First-principles data

| formula | space group | method | ΔE_f [eV atom⁻¹] |
|---|---|---|---|
| Sc2Mn3Rh | Cmcm | r2SCAN | -0.41 |
| triclinic NiSe₄S₂Br₂ | P1̄ | r2SCAN+rVV10 | -0.13 |
| hexagonal Eu(OH)Cl | P6₃mc | r2SCAN+rVV10 | -2.34 |
| KV2F5 | Imm2 | r2SCAN+U | -2.80 |